{"formula": "PuO₆S", "sg": "P1̄", "xc": "r2SCAN+rVV10", "formation energy [eV/atom]": -2.13}
{"formula": "BaBeSi2S6", "sg": "I4/mcm", "xc": "r2SCAN+rVV10", "mean surface energy of the equilibrium shape [J/m²]": 0.39, "share of the equilibrium shape on its main form of face [%]": 66, "flatness of the equilibrium shape": 1, "elongation of the equilibrium shape": 2.47, "sphericity of the equilibrium shape": 0.81, "formation energy of a 5 nm particle [eV per atom]": -1.165}
{"formula": "Cr₈Y₇O₂₄", "sg": "Cm", "xc": "r2SCAN meta-GGA", "bulk modulus [GPa]": 201}
{"formula": "WTeO₆", "sg": "P2₁/c", "xc": "r2SCAN+U", "density [g/cm³]": 6.98, "energy above competing phases [meV/atom]": 10}
{"formula": "Ti2Os4AlSb", "sg": "P4/mmm", "case": "(001) surface", "xc": "r2SCAN meta-GGA", "surface energy [J/m2]": 2.71}
{"formula": "beta′-As₂Te₃", "xc": "r2SCAN+D4", "net magnetic moment [μB/atom]": 0.00}
{"formula": "CuNaRb₄O₃(100) surface", "sg": "Immm", "xc": "HSE06, as a correction to r2SCAN+rVV10", "remark": "the crystal distorts in a learned potential", "ionisation energy by HSE06 [eV]": 1.93, "electron affinity by HSE06 at the most stable face [eV]": -0.55}
{"formula": "BeSi₄O₉", "sg": "C2", "xc": "HSE06 hybrid DFT", "complexity factor of the electrons in HSE06": 1, "electron mass in HSE06, in the lightest direction [mₑ]": 0.50, "electron mass in HSE06, in the heaviest direction [mₑ]": 0.53, "least vertical distance from the electrons' band to the next, near its edge, in HSE06 [eV]": 1.51, "assured complexity factor of the electrons in HSE06": 1, "assured density-of-states mass of the electrons in HSE06 [mₑ]": 0.51}
{"formula": "Zn₆Hf₆N(111) surface", "sg": "Fd3̄m", "xc": "r2SCAN meta-GGA", "adsorption energy of whole H2 in r2SCAN [eV]": -0.43}
{"formula": "Ir₅Co₁₉", "sg": "P3̄m1", "xc": "r2SCAN meta-GGA", "largest atomic moment [μB]": 2.14, "magnetisation [T]": 1.74, "size of the spin polarisation at Fermi level [%]": 61, "lead of parallel spins over the best other order [meV per magnetic atom]": 55}
{"formula": "CoLi₃N₂", "sg": "Ibam", "xc": "r2SCAN meta-GGA", "largest atomic moment [μB]": 1.87, "magnetisation [T]": 0.00, "lead of parallel spins over the best other order [meV per magnetic atom]": -167}
{"formula": "Ga₄MoZr", "sg": "C2/m", "xc": "r2SCAN meta-GGA", "volume [Å³/atom]": 16.4}